First-principles data

Compound, Case, Theory, Remark, First moment of the lowest minority-spin Ta d conduction-band level above the VBM [eV], Bottom of the lowest-lying minority-spin tantalum d band in the conduction band above the valence-band edge [eV], "E_top(lowest minority-spin Ta d, CB) − E_VBM [eV]", Lowest minority-spin CB Ta d level occupation [%], Fraction on Ta of the lowest Ta d level in the minority-spin conduction band [%]
rutile GeO2 (P42/mnm) with Ta at 4.17% of the Ge positions and a dopant density of 1.5 × 10²¹ /cm³, "periodically repeated neutral dopants, lattice constants fixed at the undoped r2SCAN values, no SOC", r2SCAN, "not checked against measurements; dopant states pin the Fermi level, so the carrier count is an estimate", 4.60, 4.43, 4.84, 0.0, 58